Simulation summary

Q: What does DFT-r2SCAN give for monoclinic MnCr₂Se₄ (C2/m, #12)?
A: The heat of formation is -0.9 eV atom⁻¹.

Task: estimate the DFT-r2SCAN result for GdAl3(BO3)4 (C2).
Answer: heat of formation -3.1 eV atom⁻¹

Q: What does DFT-r2SCAN give for cubic Sr₂MgRuO₆ (Fm3̄m, #225)?
A: The heat of formation is -2.4 eV atom⁻¹.

Q: What does DFT-r2SCAN give for orthorhombic OsOF₃ (P2₁2₁2₁, #19)?
A: The heat of formation is -1.8 eV atom⁻¹.